DFT results

PBEsol on r2SCAN geometries predicts that a single interstitial Li atom in a-TiN (relaxed from the largest voids, mean over sites) (remark: the same calculation in r2SCAN missed its lab check; a learned potential made the glass; other atoms move most in some hops; the glass settled further at some sites; some hops end in hardly any well; an estimate, as the glass settled further at some sites; single hops understate the barrier to diffusion) has a transition-state solution energy for the easiest hop, relative to bulk lithium of 0.44 eV. RPBE on r2SCAN geometries gives a single interstitial Al atom in a-TaN (relaxed from the largest voids, mean over sites) (remark: the same calculation in r2SCAN missed its lab check; a learned potential made the glass; some hops end in hardly any well; some hops don't start from their lowest state; an estimate, as the glass settled further at some sites; single hops understate the barrier to diffusion) a transition-state solution energy for the easiest hop, relative to bulk aluminum of 1.91 eV. PBEsol on r2SCAN geometries gives a single interstitial Pd atom in a-WN (relaxed from the largest voids, mean over sites) (remark: the same calculation in r2SCAN missed its lab check; a learned potential made the glass; an estimate, as the glass settled further at some sites; the glass settled further at some sites; other atoms move most in some hops; single hops understate the barrier to diffusion) a transition-state solution energy for the easiest hop, relative to bulk palladium of 2.09 eV.